Computed values

According to hybrid DFT (HSE06), rhombohedral Ni(OH)F [R3m, rhombohedral] has a largest absolute integrated magnetization in any Ni atomic sphere of 1.72 μB. At the DFT (r2SCAN) level, Ti2Se3 [C2/m] shows a ΔHf of -1.3 eV atom⁻¹.